First-principles data

Compound, Space group, Functional, Result
ScPd3Au2, Cmmm, DFT (r2SCAN), D(EF) with spin-orbit interaction 0.32 per eV per atom
Co8Al, #139, DFT (r2SCAN), closest Co–Co contact distance 2.42 Å; shortest Co–Al distance 2.54 Å